DFT results

a near-interface As dangling-bond trap with Al, Ga and In back bonds (one of each) for Al2O3 on As-terminated In0.5Ga0.5As(001) (In0.5Ga0.5As side of interface 2 with Al2O3 (lower In0.5Ga0.5As(001) face, As-terminated), distance 0.8 Å) was studied in TASK (remark: one site in one model; the defect moves or rebonds away from this site; the same calculation in HSE06 failed its lab check on Si and SiC), where its thermodynamic charge transition level ε(+1/-1) referenced to the In0.5Ga0.5As valence band maximum equals 0.10 eV.